According to RPBE//rev-vdW-DF2, the ligand-dissociation step Mo(cyclo[C(CH2)CHCHCHCHCH])* ⟶ Mo* + cyclo[C(CH2)CHCHCHCHCH]* at the Mo(110) surface has an activation barrier from the adsorbed reactant of 0.60 eV.
According to optB88-vdW//rev-vdW-DF2, the elementary step CH3C(CH2)C(CH2)(CH3)O* + * → CH3C(CH)C(CH2)(CH3)O* + H* on Ru(0001) (remark: the same calculation in rev-vdW-DF2 missed its lab check) has an activation barrier from the adsorbed reactant of 0.47 eV.